Crystal; Symmetry; System; Theory; Complexity factor (n-type, 10²⁰ carriers/cm³, 300 K); Ratio of the maximum n-type power factor along the best axis to the worst-axis power factor at the same carrier concentration and 300 K; Complexity factor N_v*K* at a hole doping level of 10²⁰ cm⁻³ and T = 300 K; Thermoelectric power factor (PF) anisotropy ratio, best/worst axis, with hole doping optimised for the best axis (T = 300 K)
rubidium indium telluride (RbInTe2); I4/mcm; temperature: 300, doping: 20; DFT (r2SCAN); 1.6; 1.5; 1.1; 1.5
FeSi-type ruthenium monosilicide; P2_13; temperature: 300, doping: 20; DFT (r2SCAN); 14.1; 1.0; 2.9; 1.0